Calculated properties

PBEsol gives the (10-10) surface plane of Hf2ZrC3 [P-3m1, No. 164] (11.3 Å film) an E_surf of 4.20 J m-2.

MACE-MPA-0 (machine-learned potential) predicts that PbCdTe2 [R-3m, No. 166] has a Voigt–Reuss–Hill shear modulus of 16.05 GPa, an aggregate Young's modulus Y (VRH) of 42.71 GPa, an elastic stiffness c11 of 62.22 GPa, an elastic stiffness c12 of 34.02 GPa, an elastic stiffness c13 of 30.87 GPa and an elastic stiffness c33 of 62.30 GPa.

r²SCAN predicts that CuHfZr [C2/m, No. 12] has an electronic density of states near the Fermi level (within about 0.4 eV) of 0.911 states/eV per atom.

r²SCAN predicts that a K-for-Cs substitution in Cs2LiIrC6N6 [Fm-3m, No. 225] (1 in 4) (remark: doubtful: it includes the strain energy of another functional's geometry) has a substitution energy of 0.65 eV.

PBE+D3 gives the (010) surface plane of ordered Ga0.5Al0.5P [Pmc21, No. 26] (13.3 Å film) (remark: doubtful: it includes the strain energy of another functional's geometry) an E_surf of 1.04 J m-2.

r²SCAN gives the (11-20) surface plane of Mg2ZnO3 [P-3m1, No. 164] (6.0 Å film) a VBM depth below vacuum of 4.96 eV.

PBEsol gives TaO2 [I41/amd] an electronic density of states near the Fermi level (within about 0.2 eV) of 0.225 states/eV per atom.

PBEsol predicts that the (10-10) surface plane of ZrN [P63/mmc, No. 194] (11.0 Å film) has a nearest-neighbor distance averaged over all atoms of 2.238 Å, a slab thickness d between the centres of the outermost atoms of 9.484 Å and a minimum interatomic distance of 2.169 Å.